According to ωB97M-V//r2SCAN+rVV10, the reaction GeH4 → GeH3* + H* (with the H going to the surface's O, opening one of the surface's Si-O bonds) on methylated amorphous SiO$_2$ as a model for SiOCH, with 2.8 Si–CH$_3$ nm⁻² and 1.4 OH nm⁻² (1.45 nm² supercell) (remark: r2SCAN+rVV10 missed its lab check on barriers; a lower path may exist; one patch of a glass that a learned potential made; the slab may have a lower form) has an activation barrier (from the adsorbed state) of 2.97 eV and a transition-state energy (relative to the separated reactants) of 2.64 eV.
According to rev-vdW-DF2//r2SCAN+rVV10, the etch step (*Ge)SiCl3 + Cl(g) → *Ge• + SiCl4(g) (Cl• breaking the last Si-Ge back bond, from the Si side; once the site has reacted with 2 Cl2; Ge in place of three of the site's Si neighbours) on Si(100)-(2×1), with one Cl on each dimer atom (1.18 nm² cell) (remark: r2SCAN+rVV10 missed its lab check on barriers; a lower path may exist; includes the strain of a crowded layer; semilocal DFT tends to lower or remove radicals' barriers) has an activation barrier (from the adsorbed state) of 0.37 eV.
At the ωB97M-V//r2SCAN+rVV10 level, the reaction F* + Hf(NMe2)4 → NMe2* + HfF(NMe2)3 (Hf(NMe2)4 = tetrakis(dimethylamido)hafnium) on amorphous Si3N4 with 4.3 F and 4.3 NH per nm² (1.16 nm² cell) (remark: r2SCAN+rVV10 missed its lab check on barriers; its edge-sharing tetrahedra may be unusually reactive; one patch of a glass that a learned potential made; the slab has a lower form) shows an activation barrier (from the adsorbed state) of 0.92 eV and a transition-state energy (relative to the separated reactants) of -0.62 eV.
According to HSE06-D3(BJ)//r2SCAN+rVV10, the reaction CH3O3S* + H* → MeSO3H at a full inhibitor layer of methanesulfonic acid (bound by MeSO3H + OH* → CH3SO3* + H2O; 4.2 per nm²) on amorphous HfO2 with 6.7 OH per nm² (1.19 nm² cell) (remark: r2SCAN+rVV10 missed its lab check on layers' densities and losses; a higher saddle may lie on the way; one patch of a glass that a learned potential made) has an activation barrier of 1.30 eV.
At the RPBE//r2SCAN+rVV10 level, the reaction SiH4(g) + Cl* → H* + SiH3Cl(g) (exchange with a surface group; the two bonds swap partners) at a surface Ge atom next to Ge on Cl-passivated Si(001)-(2×1) (2.36 nm² surface cell) (remark: not checked against measurements; a higher saddle may lie on the way; other bonds change too; the saddle covers only a later part of the step) shows an activation barrier (from the adsorbed state) of 2.00 eV, a transition-state energy (relative to the separated reactants) of 2.07 eV and a reverse barrier (from the adsorbed products) of 1.38 eV.
According to optB88-vdW//r2SCAN+rVV10, the reaction Si-H* + MoO2Cl2 → Si-MoO2Cl* + HCl on SiC (4H polytype, (0001) surface, one H bound to each top Si) (0.98 nm² supercell) (remark: r2SCAN+rVV10 missed its lab check on barriers; a lower path may exist; on the hexagonally stacked one of this polytype's two terraces) has an activation barrier (from the adsorbed state) of 2.65 eV and a transition-state energy (relative to the separated reactants) of 2.26 eV.
At the rev-vdW-DF2//r2SCAN+rVV10 level, the reaction OH* + EtOH → OEt* + H2O (EtOH = ethanol) on amorphous Al$_2$O$_3$ surface with an OH density of 7.2 nm⁻² (1.11 nm² supercell) (remark: r2SCAN+rVV10 missed its lab check on barriers; one patch of a glass that a learned potential made; the slab has a lower form) shows an activation barrier (from the adsorbed state) of 0.92 eV and a transition-state energy (relative to the separated reactants) of -0.12 eV.
According to PBE0-D3(BJ) on r2SCAN+rVV10 geometries, the reaction Si-O + HF → Si-F + H-O of one molecule with one Si-O bond in Zn$_2$SiO$_4$ in the amorphous state (at one typical 1.63 Å bond of the attacked SiO4 unit, leaving O shared by 1 Si and 2 Zn, its other bonds at 122° and 129° to this one) (remark: barely checked against measurements; a learned potential made the glass; other bonds change too; probably about 0.2 eV too low, to judge by coupled cluster on molecules; the search is unsure in glasses with a metal; the molecule is no longer intact at the start; a higher saddle may lie on the way) has an activation barrier (from the molecule's lowest state beside the bond) of 0.11 eV.